| formula | case | theory | remark | reaction threshold energy from thermochemistry at 0 K [eV] |
|---|---|---|---|---|
| gas-phase dissociative ionization e⁻ + CoCp(thf) → CoCp + THF⁺ + 2 e⁻ | thf: tetrahydrofuran | PBE0-D3(BJ)//ωB97X-D3(BJ) | not checked against measurements | 10.09 |